- NaBO2 (C2/c), on the lattice of AgBO2: r²SCAN+D3(BJ) calculated minimum direct band gap 4.402 eV
- Au2Al (P-62m): hybrid DFT (HSE06) mean atomic volume 16.6 Å^3/atom